Simulation summary

We ran r²SCAN+rVV10 on Hf0.5Zr0.5O2 in the tetragonal P42/nmc phase with 12.5% lanthanum and 12.5% tantalum substitution on the cation sublattice (no applied stress, one SQS realization with cell contents Hf12Zr12La4Ta4O64) (remark: the tetragonal cell is distorted, and is tetragonal only on average; the atoms moved further after the cell was relaxed, which leaves some stress) and found that its volumetric mass density is 8.281 g cm⁻³ and its effective polar phonon wavenumber is 245 cm^-1.

We ran ωB97M-V without VV10//ωB97X-D3(BJ) on gaseous Fe(chd)(CO)2 (name: dicarbonyl(1,3-cyclohexadiene)iron) (remark: a ground state's spin is unsure) and found that its μ is 1.99 D.

We ran DD-r²SCAN on interstitial Ge in diamond cubic Si in Fd-3m (net spin 0 μB at charge 0 and 1 μB at charge -1) (remark: such values missed their lab check) and found that its PL FWHM (0 K, hole capture, initial charge -1) is 0.08 eV.

When the gas-phase reaction Si(CH3)3(OCH3) + Si(NH2)(OSiH3)3 → Si(CH3)3(NH2) + Si(OCH3)(OSiH3)3 (second reactant: a molecular model of an amino group on oxide; surface modeled: silicon oxynitride) is calculated with ωB97X-D3(BJ), the ΔSr(T = 298 K, P = 1 bar) is 4.6 J/(mol K) and the change in zero-point energy on reaction is -0.3 kJ mol⁻¹.

When layered hexagonal (held flat) AlN with Sc on 33.3% of the cation sites (clamped to the wurtzite phase's (0001) plane at -1% biaxial strain, one quasi-random Al32Sc16N48 cell) is calculated with r²SCAN+rVV10, the average Bader charge of Al is 2.52 e, the average Bader charge of Sc is 1.85 e and the average Bader charge of N is -2.29 e.

When an ordered monolayer of the thiol C11H22S (R-SH → RS* + H*, R = undec-10-enyl, H* on a surface anion) on bare Cu2O(111) (4.84 molecules per nm², 3 per cell) is calculated with rev-vdW-DF2 (remark: this kind of calculation missed its lab check; a non-stoichiometric surface may be more stable; the molecules pull a cation off the surface, and may etch it), the monolayer thickness (top atom of the uncoated surface to top atom of the molecules, excluding H) is 13.4 angstrom.

We ran r²SCAN with semicore states on an O atom (bonded to 3 In and 1 Ga at 1.92 to 2.41 Å) in amorphous In-Ga-O with In:Ga = 3:1 (quenched, defect-free, sample ID 4) (remark: such values missed their lab check; a learned potential made the glass) and found that its ¹⁷O quadrupole coupling constant (C_Q) is -4.01 MHz.

When anatase-type TiO2 (C2/c phase under +1% (112) epitaxial strain, crystallographic axes of ideal anatase chosen so that a ≤ b) is calculated with LDA (remark: the same calculation in r2SCAN+rVV10 missed its lab check; r2SCAN+rVV10 missed a lab check of how strain shifts anatase's soft mode), the frequency of the soft mode polarized along a is 236 cm^-1, the soft phonon frequency for polarization along b is 236 cm^-1, the wavenumber of the soft transverse optical phonon polarised along c is 341 cm^-1, the fraction of the a-axis ionic permittivity due to the soft mode is 0.41, the soft-mode share of the b-axis lattice permittivity is 0.41 and the relative contribution of the soft mode to the lattice dielectric constant along c is 0.99.

When the ligand transfer F* + Al(CH3)3 → CH3* + AlF(CH3)2, which hands CH3 to a top Zn atom (originally bonded to 4 F and 1 O) on fluorinated wurtzite ZnO(10-10), with 11.9 F per nm² (1.34 nm² cell) is calculated with HSE06-D3(BJ)//r²SCAN+rVV10 (remark: not checked against measurements; the surface is metastable, as it has a lower form), the pre-reaction adsorption energy, negative for a bound state is -1.16 eV, the ΔEr from isolated reactants to desorbed products is -0.50 eV, the reaction energy before product desorption, relative to the separated reactants is -1.99 eV, the E_des of the gaseous product is 1.48 eV and the reaction energy from the separated reactants to the separated products, in the surface's lowest form found is -0.60 eV.

We ran rev-vdW-DF2//r²SCAN+rVV10 on the removal of one surface atom as SO2(g) on O/ML-MoS2 at 5.7 O per nm² (in-plane supercell area: 1.40 nm2) (remark: not checked against measurements; a rebuilt layer, which a real surface needn't reach; an upper bound) and found that its removal energy of the most easily removed site found, with surface species providing any ligands is 1.85 eV.

We ran PBEsol ΔSCF on r²SCAN+rVV10 geometries on a C atom (in C2H11AlHfN3; bonded to 3 H and Al; C-Al 1.97 Å) of the adsorbed product of the step Hf-N-H* + AlMe3 → Hf-N-AlMe2* + CH4 (earlier: HfCl4 binds at N-H and loses Cl as HCl, then NH3 replaces the grafted group's Cl with NH2, releasing HCl (three times)) on (0001) face of beta-Si3N4 bearing 6.0 NH2 and 6.0 NH species per square nanometre (surface concentration Γ = 0.67 nm⁻²) (remark: its lab check passed, but had no case like this; the product may have lower forms) and found that its C 1s core-level binding energy (CLBE, from the surface's pre-adsorption vacuum level, aligned to one measured peak) is 286.94 eV.

When the gas-phase EI fragmentation InH(NH2) + e⁻ → [In(NH2)]⁺ + H + 2e⁻ is calculated with r²SCAN-D4//ωB97X-D3(BJ) (remark: not checked against measurements), the thermochemical onset at 0 K is 9.04 eV.